{"formula": "In₂BAs₃", "sg": "P3m1, trigonal", "case": "Fe-for-In substitution (FeIn) (site 4 of 4), 1 in 16", "xc": "PET-OMat-S (machine-learned potential)", "substitution energy [eV]": 0.81}